First-principles data

We ran DFT-PBEsol on PdIn2 (No. 70) (remark: without LO-TO splitting) and found that its highest zone-center phonon frequency is 220 cm-1.
When tetratantalum hafnium pentacarbide (HfTa4C5) (No. 87) is calculated with DFT-PBEsol (remark: without LO-TO splitting), the highest zone-center phonon frequency is 658 cm-1.
When In3GaTe2Se2 (No. 6) is calculated with PET-OMat-S+D3(BJ) (machine-learned potential) (remark: without LO-TO splitting), the highest zone-center phonon frequency is 240 cm-1.
We ran DFT-PBEsol on Ti4CSb2 (No. 139) (remark: without LO-TO splitting) and found that its highest zone-center phonon frequency is 716 cm-1.